DFT results

Task: estimate the DFT (PBEsol) result for the band of the O-H stretch of weakly hydrogen-bonded OH bonded to Si (the 3rd highest in wavenumber of 3 such; one mode per cell) at the reacting site after the step Hf-O-H* + HfCl4 → Hf-O-HfCl3* + HCl (earlier: HfCl4 binds at O-H and loses Cl as HCl, then H2O replaces the grafted group's Cl with OH, releasing HCl (three times)) on α-cristobalite SiO2(101) with 4.9 single silanols per nm² (1.6 nm² cell) (remark: such values missed their lab check in r2SCAN+rVV10; the product may have lower forms).
Answer: harmonic frequency 3403 cm⁻¹

Q: What does r2SCAN+rVV10 give for the band of the Sn-H stretch of SnH bonded to three Si (one mode per cell) at the reacting site before the step H* + H* → H2(g) (at neighbouring atoms of two dimers in one row (Si-H and Sn-H)) on H-terminated Si(001)-(2×1) (simulation cell of 2.4 nm²)?
A: The harmonic frequency is 1866 cm⁻¹, the anharmonic frequency (Morse estimate) is 1798 cm⁻¹ and the vibrational wavenumber in the harmonic approximation with hydrogen exchanged for deuterium is 1325 cm⁻¹.

Q: What does DFT (PBEsol) give for the band of the bend of OH bonded to Si (one mode per cell) at the reacting site after the step O-H* + SiMe3(NMe2) → O-SiMe3* + HNMe2 on (0001)-oriented β-Si3N4 with 6.0 OH and 6.0 NH surface species per nm² (simulation cell of 1.5 nm²) (remark: such values missed their lab check in r2SCAN+rVV10; the product may have lower forms)?
A: The harmonic frequency is 1066 cm⁻¹.

Task: estimate the DFT (PBEsol) result for the band of the rock of NH2 bonded to Mo and N (mixed with the twist of NH2 bonded to Mo and N; bend of NH bonded to two Mo and N; one mode per cell) at the reacting site after the step N2H4 → NHNH2* + H* (N2H4 dissociates at a bond to H) on Mo(110), with half a layer of O in threefold hollows (2×1) (1.1 nm² cell) (remark: such values missed their lab check in r2SCAN+rVV10; the product may have lower forms).
Answer: harmonic frequency 619 cm⁻¹